| crystal | space group | system | theory | remark | result |
|---|---|---|---|---|---|
| *HCOOH → *COOH + *H over Ir(100) | - | - | non-spin-polarized r2SCAN+rVV10//rev-vdW-DF2 in VASP | the same calculation in rev-vdW-DF2 missed its lab check; these minima needn't be the lowest | E_TS − E_min, with min the local minimum just before the transition state 0.087 eV; reverse barrier from the local minimum just after the transition state 1.169 eV |
| tetragonal SrTiO3 | - | Ni-on-Ti substitution (Ni_Ti), charge -1, spin 1/2, about C1 symmetry, nucleus: Ni with 6 O at 1.90 to 2.06 Å, part of the defect and with the most spin | hybrid DFT (HSE06) | transition-metal guests' couplings missed their lab check; some of the distortion may be the host's own; the orbital term is left out, and may be large | axial nickel-61 hyperfine coupling constant b (convention A∥ = a + 2b) -72.1 MHz |
| H interstitial in an amorphous Sn-Zn mixed oxide (Sn:Zn = 1:2 by moles of metal) | - | - | HSE06 + transition-state theory with r2SCAN prefactors | a learned potential made the glass; the activation energy is too high, to judge by measurements on In-Ga-Zn oxides | σ_Ea of the defect diffusion coefficient over samples, charge +1, 100 to 400 °C 0.08 eV |
| cubic molybdenum silicide Mo3Si | Pm-3n, No. 223 | Mn-on-Si substitution (Mn_Si) | DFT (r2SCAN) | not checked against measurements | Mn impurity formation energy, referenced to bulk Mn and bulk Si 1.40 eV |